GGA-PBEsol gives SiGe5C4 (Cm) (remark: doubtful: it includes the strain energy of another functional's geometry) an alloy formation enthalpy from the Cm parent compounds Si3C2 and Ge3C2 of 55.80 meV per atom.